{"formula": "BaSrInGaAl₂", "sg": "Imm2, orthorhombic", "xc": "r2SCAN", "average distance from In to its 4 nearest neighbors [Å]": 2.900}
{"formula": "GaIn3As2PSb", "sg": "Pm", "xc": "r2SCAN", "average distance from In to its 4 nearest neighbors [Å]": 2.664}
{"formula": "Al₃InGa₂As₂P₄", "sg": "C2, monoclinic", "xc": "HSE06", "average distance from In to its 4 nearest neighbors [Å]": 2.558, "average distance from Al to its 4 nearest neighbors [Å]": 2.412}
{"formula": "In₄GaAs₄P", "sg": "Imm2, orthorhombic", "xc": "r2SCAN", "average distance from In to its 4 nearest neighbors [Å]": 2.623}
{"formula": "InGa2P2As", "sg": "P1", "xc": "HSE06", "average distance from In to its 4 nearest neighbors [Å]": 2.562}
{"formula": "In₃AlSbP₃", "sg": "Pm, monoclinic", "xc": "r2SCAN", "average distance from In to its 4 nearest neighbors [Å]": 2.632}
{"formula": "SrInClBr2", "sg": "P21/m", "xc": "r2SCAN", "average distance from In to its 4 nearest neighbors [Å]": 3.169}
{"formula": "Al₃InAsBi₃", "sg": "Pmm2, orthorhombic", "xc": "r2SCAN", "average distance from In to its 4 nearest neighbors [Å]": 2.789}
{"formula": "ScIn₃O₄Cl₂Br₂", "sg": "Fmm2, orthorhombic", "xc": "r²SCAN+D3(BJ)", "average distance from In to its 4 nearest neighbors [Å]": 2.192}
{"formula": "Al₂In₂AsBi₃", "sg": "Pmm2, orthorhombic", "xc": "r2SCAN", "average distance from In to its 4 nearest neighbors [Å]": 2.838}
{"formula": "La₂In₃AgS₈", "sg": "Imm2, orthorhombic", "xc": "r2SCAN", "average distance from In to its 4 nearest neighbors [Å]": 2.607}
{"formula": "InGa₃S₄Te₂", "sg": "P1, triclinic", "xc": "r2SCAN", "average distance from In to its 4 nearest neighbors [Å]": 2.576}